β-Si₃N₄(0001) with a mixed termination of 6.0 NH₂ nm⁻² and 6.0 NH nm⁻², etch step (*N)2(*NH)Si(OCH3) + HF(g) → (*N)2(*NH)SiF + CH3OH(g) (HF replacing OCH3), 1.50 nm² slab model; HSE06-D3(BJ)//r2SCAN+rVV10 with a ωB97M-V cluster correction (remark: not checked against measurements); adsorption energy E_ads before reaction (negative = exothermic): -0.64 eV; E(separated products) − E(separated reactants): -0.43 eV; reaction energy from separated reactants to adsorbed products: -0.84 eV; energy required to desorb the volatile reaction product: 0.41 eV
a-InGaZnO₄ obtained at a quenching rate of 270 K ps⁻¹, O atom (bonded to 3 In and 1 Ga at 1.87 to 2.32 Å), no defects, quench #8; r2SCAN with semicore states (remark: such values missed their lab check; a learned potential made the glass); ¹⁷O quadrupole coupling C_Q (eQV_zz/h): -2.73 MHz
amorphous SiO₂ with 4.1 OH per 100 Å² of surface, reaction O-H* + MoOCl4 → O-MoOCl3* + HCl at a full inhibitor layer of acetic acid (bound by AcOH + OH* → C2H3O2* + H2O; 3.4 per nm²), cell footprint 1.45 nm², gas pressure set to 10 Pa; transition-state theory on r2SCAN+rVV10 (remark: not checked against measurements; an unconfirmed saddle; one patch of a glass that a learned potential made; the slab has a lower form; with estimated vibrations); log10 of the pre-exponential factor for the reaction from the adsorbed state in s⁻¹ at 400 °C: 13.2; log10[k(400 °C)/s⁻¹] for the adsorbed precursor state reacting: -6.0
bare NiAl(110), surface Ni atom (bonded to 6 Al and 4 Ni, and to Si of the adsorbate; 0.1 Å below the adsorbate-free surface's top heavy atom) beside reacted SiBr4 (split into Br3Si (on Al and Ni) and Br (on Al and Ni)), coverage 1.08 per nm²; PBEsol ΔSCF on r2SCAN+rVV10 geometries (remark: its lab check passed, but had no case like this; other products may be lower); Ni 2p3/2 core-level binding energy relative to EF (calibrated against one experimental peak): 853.42 eV; ΔEB(Ni 2p3/2) relative to the substrate line: 0.55 eV
copper (space group Fm3̄m, no. 225), iodine hopping between interstitial positions, at rest I takes a site of Cu and pushes that atom out, at the highest saddle for diffusion in three dimensions, I next to 8 Cu, host Cu displaced off the lattice sites; DFT (r2SCAN) (remark: rough, from a coarse k-mesh); relaxation volume: 42.1 Å^3
the reaction cyclo[CH2CH2CH2CH2CH2CH2CH2CH]* → cyclo[CH2CH2CH2CH2CH2CH2CHCH]* + H* on Ir(211); r2SCAN+rVV10//rev-vdW-DF2 (remark: the same calculation in rev-vdW-DF2 missed its lab check); reaction barrier measured from the adsorbed reactant: 0.34 eV
bare Ru(0001) surface, reaction Ru(tmm)(CO)3 → Ru(tmm)(CO)2* + CO* (Ru(tmm)(CO)3 = tricarbonyl(trimethylenemethane)ruthenium) at a full inhibitor layer of trimethylamine (bound by NMe3 → C3H8N* + ½ H2; 3.2 per nm²), less one molecule per cell,, cell footprint 1.57 nm², gas pressure set to 10 Pa; transition-state theory on optB88-vdW//r2SCAN+rVV10 (remark: not checked against measurements; from a constrained structure, not a true saddle; the inhibitors move aside, over an unknown barrier; the top may be a constrained point on the way into the layer; with estimated vibrations); log10 of the net turnover frequency in s⁻¹ at 150 °C, neglecting competing reactions: -0.3; log10 of the net turnover frequency in s⁻¹ at 250 °C, neglecting competing reactions: -0.4; log10 of the net turnover frequency in s⁻¹ at 350 °C, neglecting competing reactions: -0.4
niobium disilicide (space group P6₂22, no. 180), Si lattice sites left vacant at random, c = 3.2/100 per lattice site, or 5% relative to Si sites only; DFT (PBEsol); smallest nearest-neighbour separation between niobium atoms: 3.16 Å; d_min(Nb–Si): 2.56 Å; smallest nearest-neighbour separation between silicon atoms: 2.48 Å
bare Mo(110) surface, reaction Hf(NMe2)4 → Hf(NMe2)3* + NMe2* (Hf(NMe2)4 = tetrakis(dimethylamido)hafnium) at a full inhibitor layer of ethanol (bound by EtOH → C2H5O* + ½ H2; 5.9 per nm²), slab cell with a surface area of 1.54 nm²; r2SCAN+rVV10 (remark: not checked against measurements; a product has no bond to the surface, and might desorb); ΔE, separated reactants → adsorbed products: 1.51 eV
tetragonal (P42/nmc) Hf0.5Zr0.5O2 with Sc on 12.5% of the cation sites and compensating vacancies on 3.12% of the O sites, clamped to the polar phase's (001) plane at -2% biaxial strain, in its own lowest orientation, one quasi-random Hf14Zr14Sc4O62 cell; DFT (PBEsol) (remark: not checked against measurements); shortest axis of the pseudocubic unit cell: 4.937 Å; intermediate-length cell edge in the pseudocubic setting: 5.105 Å; longest pseudocubic lattice constant: 5.143 Å
Si(001)-2x1 with a chemisorbed Cl layer, band of the rock of GeH3 bonded to Ge (2 modes per cell) at the reacting site after the step GeH4(g) + Cl* → GeH3* + HCl(g) (at a surface Ge atom next to Si), A_cell = 2.4 nm²; r2SCAN+rVV10 (remark: not checked against measurements; this method's intensities are noisy on Si and Ge, and weak ones by twofold or more; the product may have lower forms); IIR per cell (E ⊥ surface): 0.3 km/mol
added Co atom in a-Al₂O₃, net charge +2, mean of the cells; HSE06 on r2SCAN geometries (remark: not checked against measurements; a learned potential made the glass); Em (10 Å, from lowest-energy site): 2.81 eV
the 180° domain wall on (010) in polar orthorhombic (Pca21) HfO2, with the tetragonal pattern reversed and the polar layers shifted by half a cell, at -3% biaxial strain across the polar axis; HSE06 on r2SCAN+rVV10 geometries (remark: not checked against measurements); theoretical bandgap (of a single domain, on the supercell's k-mesh): 6.05 eV; theoretical bandgap (with the walls, on the supercell's k-mesh): 5.35 eV; valence band edge relative to the single-domain value: 0.57 eV; change in conduction band minimum from the single-domain value: -0.13 eV
substrate-free Hf₀.₅Zr₀.₅O₂ film with a thickness of 6 cation layers, cut parallel to the (001) plane of the polar Pca21 crystal, polar axis c, Hf and Zr in alternate planes, with 2 × (O replaced by NH) on each face per 26 Å² cell, faces named by its polarization as cut; HSE06 on r2SCAN+rVV10 geometries (remark: not checked against measurements; the film left that phase as it relaxed, and what it became depends on the search; sensitive to the arrangement of H); vacuum-level shift on going from the negatively to the positively polarised face: 0.00 eV
wurtzite gallium(III) nitride (space group P6₃mc, no. 186), substitutional phosphorus on the gallium site (P_Ga), charge +2, atom: N with 1 P at 1.69 Å and 3 Ga at 2.07 to 2.08 Å, 1.7 Å from the defect; PBEsol ΔSCF on r2SCAN geometries (remark: such values missed their lab check); ΔBE(N 1s) vs. defect-free bulk: 1.71 eV
amorphous In-Ga oxide (In:Ga = 1:5), H atom (neighbours Ga at 1.57 Å (which has 3 O), Ga at 1.76 Å (4 O); nearest O at 2.29 and 2.52 Å) at an O vacancy holding one H (charge 0; as H on metal; the missing O was bonded to 3 Ga; nearest metals Ga at 1.7 Å, Ga at 1.8 Å, Ga at 2.2 Å, Ga at 3.4 Å and Ga at 3.5 Å); LAK on r2SCAN geometries (remark: a learned potential made the glass; it may ionize in a larger cell; this form is never the stable one in HSE06); s-channel spin population in the atom's projector augmented-wave sphere: 0.003 electrons
MgCl₂ (bulk) (space group R-3m), etch reaction MgCl2(s) + NH3(g) → MgCl(NH2)(g) + HCl(g); HSE06-D3(BJ)//r2SCAN+rVV10 (remark: only r2SCAN+rVV10 has a lab check's verdict); overall energy of reaction per atom etched: 4.29 eV
gaseous RuH3⁻, anion of: ruthenium trihydride; ωB97M-V//ωB97X-D3(BJ) (remark: a ground state's spin is unsure); spin multiplicity of the ground state: 1
elementary step Ti(NH₂)F₄* → TiF₄* + NH₂* on TiN(100) with mixed N/Ti termination; rev-vdW-DF2 (remark: this method missed its lab check); reaction barrier measured from the adsorbed reactant: 1.24 eV
gaseous N,N'-diisopropyl-N'',N''-dimethylguanidine (Hguan), N atom (bonded to 3 C), isolated molecule; r2SCAN ΔSCF on r2SCAN+rVV10 geometries; N 1s BE (vs. E_vac, one-point calibration to experiment): 404.71 eV; ΔEB(N 1s) relative to N bound to 3 H in NH₃(g): -0.81 eV; N 1s XPS shift due to initial-state effects, relative to N with 3 bonded H neighbors in NH₃ vapor: 0.89 eV; final-state contribution to the N 1s core-level shift relative to N bonded to 3 H in gas-phase NH₃: -1.70 eV
amorphous Al2O3 with 7.2 OH per nm², reaction O-H* + HfCl4 → O-HfCl3* + HCl at a full inhibitor layer of butylphosphonic acid (bound by BuPO3H2 + OH* → PC4H10O3* + H2O; 5.4 per nm²), less one molecule per cell,, 1.11 nm² cell, gas at 10 Pa; transition-state theory on rev-vdW-DF2//r2SCAN+rVV10 (remark: not checked against measurements; from a constrained structure, not a true saddle; one patch of a glass that a learned potential made; the products lie above the transition state; the reference layer relaxed to a lower form; the slab has a lower form; the top may be a constrained point on the way into the layer; with estimated vibrations); log10[k(250 °C)/s⁻¹] for the adsorbed precursor state reacting: 7.9
H_i in the interfacial region of Si₄O₅N₂ on Si(001), bonded to 1 Si (charge +1) or 1 Si (charge -1), 1.3 Å into Si from interface 1; HISS (remark: one site in one model; includes a wider rearrangement of the stack; a lower state of another sort isn't counted; not converged with the cell's size; its depth differs with its charge; the same calculation in HSE06 missed its lab check); U_eff (q = 0): -1.62 eV
carbon (space group Fd3̄m, no. 227), substitutional nickel (Ni_C), spin state with total moment 3 μB for defect charge -1 and 2 μB for defect charge -2; DFT (r2SCAN) (remark: such values missed their lab check); emission bandwidth at 0 K for hole capture by a center of charge -2: 0.23 eV
gas-phase reaction SnH3(iPr) → SnH4 + propene; CCSD(T)//PBE0-D3(BJ) (remark: not checked against measurements); one-step enthalpy of the transition state relative to the reactants at 298 K: 348.5 kJ mol⁻¹